Fe₆SiB₂ (space group Immm) by r²SCAN => minimum B–B interatomic distance 1.80 Å, minimum Fe–B interatomic distance 2.10 Å, minimum Fe–Si interatomic distance 2.35 Å
Sr₅Sn₂ (space group Ibam) by r²SCAN => DOS at E_F with SOC 0.12 per eV per atom